Computed values

crystal; symmetry; case; theory; remark; result
gaseous Mo(HCOO)Cl4; -; -; ωB97X-V; -; dipole moment 1.85 D
cleavage of adsorbed SiI2OCH(CH2N(CH3)2)(CH3) into surface-bound 1-dimethylamino-2-propoxide and SiI2 on the silicon-terminated (111) face of NiSi2; -; dmap: 1-dimethylamino-2-propoxide; harmonic transition-state theory on rev-vdW-DF2; "this method missed its lab check on barriers; the saddle has no imaginary mode on a rigid slab; a reactant or product has no intact minimum"; "log10 of the forward rate constant in s⁻¹ (200 °C) 5.5; log10 of the forward rate constant in s⁻¹ (300 °C) 6.7; log10 of the forward rate constant in s⁻¹ (400 °C) 7.6"
aqueous cleavage of the Si-Cl bond of Si(OSiH3)(OH)2-Cl (a cluster model of SiO2 with leftover Cl) by water (helped by HF); -; 3 further explicit waters, etchant at 1 mol/L, associative path; DLPNO-CCSD(T)/CBS//B3LYP-D4 plus ωB97M-V/SMD solvation; this method missed its lab check; "Gibbs energy of the reactant complex relative to the separated reactants (25 °C) 23.1 kJ/mol; Gibbs energy of the first transition state relative to the separated reactants (Si-O forms and H transfer, 25 °C) 54.8 kJ/mol; Gibbs energy of the intermediate relative to the separated reactants (adduct, 25 °C) 38.5 kJ/mol; Gibbs energy of the second transition state relative to the separated reactants (Si-Cl breaks and H transfer, 25 °C) 41.7 kJ/mol; Gibbs energy of the product complex relative to the separated reactants (25 °C) -2.8 kJ/mol"
TiI4/purge/Si3H8/purge sequence for thermal ALD of TiSi2 on Si-terminated C49-TiSi2(021) (cell with a < c < b); -; doses: 10 Pa for 2 s then 100 Pa for 10 s, with 5 s purges; a mean-field microkinetic model on RPBE//rev-vdW-DF2 (worse than guessing on published processes); "this model missed its lab check; some by-products' volatility is assumed; etching; that may be false, as this functional puts deposition too far uphill; etching may be this functional's error"; "net Si growth per cycle (400 °C) -0.32 atoms/nm²; net Ti growth per cycle (400 °C) -0.16 atoms/nm²"
first transition state in the aqueous cleavage of the Si-O bond of Si(OH)2-O in the ring Si(OH)2O(Si(OH)2O) (a cluster model of strained SiO2) by OH⁻; -; "3 further explicit waters, etchant at 1 mol/L, associative path; at this point: Si-O forms and 2 H transfers"; ωB97M-V/SMD//B3LYP-D4; -; "Si-O Wiberg bond order (bond to the leaving group) 0.52; intrinsic atomic orbital charge on the central Si 1.85 e; intrinsic atomic orbital charge on the leaving O -1.08 e; Si-O Wiberg bond order (forming bond) 0.37"
amorphous In-Ga-Zn oxide (In:Ga:Zn = 3:1:2); -; "O atom (neighbours Zn at 1.84 Å (which has 3 O), Zn at 1.97 Å (4 O), In at 2.00 Å (4 O); 3.33 Å from the defect) at an O vacancy (charge +1; the missing O was bonded to 1 In, 1 Ga and 2 Zn; nearest metals In at 1.8 Å, Zn at 2.2 Å, Zn at 2.6 Å, Ga at 3.0 Å and Ga at 3.6 Å)"; HSE06 on r2SCAN geometries; "not checked against measurements; a learned potential made the glass; this form is never the stable one in HSE06"; "isotropic ¹⁷O hyperfine coupling -20.2 MHz; principal ¹⁷O hyperfine value (smallest in size) -11.7 MHz; principal ¹⁷O hyperfine value (middle in size) -11.8 MHz; principal ¹⁷O hyperfine value (largest in size) -37.2 MHz"
Ga/Sb co-substituted rutile TiO2 (2 Ga and 2 Sb per 8 f.u., each replacing one Ti); -; lowest arrangement found, stress-free, space group Cmmm; r2SCAN+rVV10; not checked against measurements; "mean bond length of Ti 1.953 Å; shortest bond of Ti 1.905 Å; effective coordination number of Ti 5.9; largest displacement of Ti from its ideal site 0.06 Å; mean bond length of Ga 1.980 Å; shortest bond of Ga 1.968 Å"
surface reaction RhF6* + AlCl2* ⟶ RhF5* + AlCl2F* on the Al/Rh-terminated RhAl(110) slab; -; -; RPBE//rev-vdW-DF2; "only an estimate, as no saddle converged; the top lies below the separated reactants or products"; activation barrier from the separately adsorbed reactants -1.02 eV
sublimation Ga2(NEt2)2(tBu)2H2(s) → Ga2(NEt2)2(tBu)2H2(g); -; molecular crystal, space group P21/c, 2 formula units per primitive cell; r2SCAN+rVV10//rev-vdW-DF2; the same calculation in rev-vdW-DF2 missed its lab check on differences between like compounds; "static sublimation energy (no vibrations) 120.5 kJ/mol; sublimation enthalpy at 298 K (estimated as the static energy minus 2RT) 115.5 kJ/mol"
unimolecular decomposition of BiF2(g) to BiF(g) and F(g); -; -; ωB97M-V//ωB97X-D3(BJ); not checked against measurements; bond dissociation energy at 0 K 3.80 eV
alpha-quartz SiO2; P3221; Tc on Si's site, in its lowest form at each charge; DD-r2SCAN; "the spin is unsure; the supercell may bias an open shell's anisotropy; not checked against measurements"; "slope of the formation energy with tensile biaxial strain in the (001) plane (charge 0) -21 meV/%; slope of the formation energy with tensile strain under uniaxial stress along [100] (charge 0, minimum over orientations) -16 meV/%; slope of the formation energy with tensile strain under uniaxial stress along [100] (charge 0, maximum over orientations) 2 meV/%"
gaseous HfCp2(OMe)2; -; name: bis(cyclopentadienyl)dimethoxohafnium; binary-encounter-Bethe (BEB) theory on Hartree-Fock orbitals with an ωB97M-V threshold; "not checked against measurements; Hartree-Fock's electronic state may differ from DFT's"; "total electron-impact ionization cross section at 10 eV 0.726 Å²; total electron-impact ionization cross section at 12 eV 2.23 Å²; total electron-impact ionization cross section at 15 eV 5.05 Å²; total electron-impact ionization cross section at 20 eV 11.7 Å²; total electron-impact ionization cross section at 30 eV 22.1 Å²; total electron-impact ionization cross section at 50 eV 31.2 Å²"
monoclinic HfO2; P21/c; vacancy of Hf, charge -3, spin 1/2, about C1 symmetry, nucleus: Hf with 7 O at 1.91 to 2.30 Å, 2.09 Å from the atom with the most spin; DD-PBE0 on HSE06 geometries; this charge is never the stable one; net spin on the atom (in its Voronoi cell) -0.011 electrons
Ru (0001), bare; -; "tetrakis(dimethylamido)hafnium adsorbed on a full inhibitor layer of methanesulfonic acid (bound by MeSO3H → CH3SO3* + ½ H2; 5.7 per nm²), 1.57 nm² cell"; optB88-vdW//r2SCAN+rVV10; not checked against measurements; molecular adsorption energy (negative if bound) -0.86 eV
interstitial C at the asymmetric 48.9° grain boundary (1 -4 0)/(-10 -2 7) (Σ51) in bcc Mo; -; site ranked 64 of 123 from the most stable by a learned potential, 0.81 solute atoms per nm²; r2SCAN; -; "shortest C-Mo distance 2.01 Å; Bader charge of the C solute -1.47 e; Voronoi volume of the C solute 10.0 Å³"
amorphous In-Ga-Zn oxide (In:Ga:Zn = 2:1:1); -; O atom (bonded to 3 In and 1 Zn at 2.03 to 2.29 Å), defect-free, quenched sample 2; r2SCAN; "such values missed their lab check; a learned potential made the glass"; "quadrupole coupling C_Q of ¹⁷O 2.07 MHz; field-gradient asymmetry η 0.85"